Computed values

compound; space group; functional; remark; result
K₃BaY₃Te₇; P3m1, trigonal; r2SCAN meta-GGA; the crystal is unstable; tellurium release energy referenced to solid Te 3.05 eV per Te atom
Na₃CaY₃Te₇; R3m, rhombohedral; r²SCAN+rVV10; the crystal is unstable; tellurium release energy referenced to solid Te 2.72 eV per Te atom
Na₂MgSc₂Te₅; P3m1, trigonal; r²SCAN+rVV10; the crystal is unstable; tellurium release energy referenced to solid Te 1.90 eV per Te atom
KScTe2; R-3m; r²SCAN+rVV10; -; "tellurium release energy referenced to solid Te 2.71 eV per Te atom; mass fraction released as Te in the first step 37.6 %"